Computed values

As adatom on a freestanding 2H-WSe2 monolayer by HSE06 (remark: the same atoms are lower as another defect; such sites, shapes and spins missed their lab check) -> vertical distance of As above the outermost atomic plane, charge 0 3.46 Å, Bader (QTAIM) charge of the As atom, q = 0 0.01 e, total spin magnetisation (q = -1) 0.0 Bohr magnetons, nearest-neighbor distance of the As atom (to Se) in the -1 charge state 2.24 Å, vertical distance of As above the outermost atomic plane, charge -1 2.23 Å, Bader (QTAIM) charge of the As atom, q = -1 -0.25 e
As adatom on a freestanding 2H-WS2 monolayer by HSE06 (remark: such sites, shapes and spins missed their lab check) -> vertical distance of As above the outermost atomic plane, charge 0 3.59 Å, Bader (QTAIM) charge of the As atom, q = 0 0.01 e, total spin magnetisation (q = -1) 0.0 Bohr magnetons, nearest-neighbor distance of the As atom (to S) in the -1 charge state 2.10 Å, vertical distance of As above the outermost atomic plane, charge -1 2.12 Å, Bader (QTAIM) charge of the As atom, q = -1 -0.06 e